Computed values

With LDA, we obtain for neutral antisite copper on the germanium sublattice in Cu5Ge (C2/m, #12) (Cu-rich limit, 36-atom supercell) (remark: doubtful: it includes the strain energy of another functional's geometry) a formation energy of 0.26 eV.